First-principles data

r²SCAN run on MoReS4, atomically thin sheet, same cell size and shape as MoReSe4 finished: density of states within about 0.2 eV of the Fermi energy = 0.412 states/eV per atom
PBEsol run on MoSeTe, atomically thin sheet, uniaxial ε = +3% along the shortest lattice translation (remark: without LO-TO splitting) finished: highest Γ-point phonon frequency = 324 cm-1
PBE run on LiRuN (P63mc) (remark: doubtful: the gap is so narrow that the bands may be inverted) finished: directionally averaged hole effective mass (harmonic mean) = 0.611 m₀
optB88-vdW run on In2Al2N3Sb (#156), biaxial ε∥ = -2%, (0001) plane finished: theoretical energy gap = 0.0 eV
PBEsol run on ordered InP0.875As0.125 (#42) finished: cell volume per atom = 26 Å³/atom
PBEsol run on MoTiN2 (#123), under an applied pressure of 2.5 GPa finished: unit cell dimension a = 2.993 Å, unit cell dimension c = 4.250 Å, theoretical density = 7.493 g cm⁻³, mean NN distance = 2.117 Å, average of the 6 shortest interatomic distances from the Ti site = 2.119 Å
PBEsol run on CaCdF4 (#65), same cell size and shape as CaZnF4 finished: mean NN distance = 2.121 Å, average of the 6 shortest interatomic distances from the Cd site = 2.149 Å
r²SCAN run on SnSi5 (#156) finished: elastic Debye temperature θD = 493.0 K
rev-vdW-DF2 run on TiSi2O6 (#5) (remark: doubtful) finished: electron effective mass = 6.08 m₀
LDA run on WCrO6 (#11), +3% biaxial strain parallel to (001), zero out-of-plane strain finished: directionally averaged hole effective mass (harmonic mean) = 1.922 m₀
PBEsol run on Ta5NbC6 (#47), biaxial ε∥ = +0.75%, (001) plane finished: cell volume per atom = 11 Å³/atom
LDA run on InScZnO4 (#160) finished: electron effective mass = 0.27 m₀